DFT results

The (11-20) surface plane of AgAl7 [R-3m] (5.7-Å-thick slab) was studied in HSEsol, where its calculated band gap equals 0.00 eV.

Within SevenNet-0+D3(BJ) (machine-learned potential), ordered In0.8Al0.2As0.2Sb0.8 [Imm2] is found to have a volume of 32.5 Å³ per atom.

Within DFT-HSE06, substitutional Sn on the Ga site (Sn_Ga) (site 3 of 4) in ordered In0.5Ga0.5P0.75As0.25 [P1] (1 of 8 replaced) (remark: doubtful) is found to have a calculated widest gap near the Fermi level of 0.482 eV.

Within DFT (LDA), the (110) surface plane of beta-RbCrCl3 (12.0-Å-thick slab) (remark: not the ground state) is found to have a largest spin moment on one atom of 3.683 μB.

CdMn2Br6 [C2/m] was studied in rev-vdW-DF2, where its largest spin moment on one atom equals 4.404 μB.

Within DFT-HSE06, the (001) surface plane of ruthenium dioxide [C2/m] (10.8-Å-thick slab) (remark: doubtful: it includes the strain energy of another functional's geometry) is found to have a surface energy of 1.07 J/m².

Substitutional Ti on the vanadium site (Ti_V) (site 1 of 2) in Ta2NbV2N5 [P3m1] (1 of 8 replaced) was studied in DFT-PBEsol, where its substitution energy equals -0.75 eV.

Hf substituting for La (8-fold site) in La4CuO7 [C2/m] (8.33% Hf) was studied in DFT-HSE06, where its density of states within about 0.4 eV of the Fermi level equals 0.034 states/eV per atom.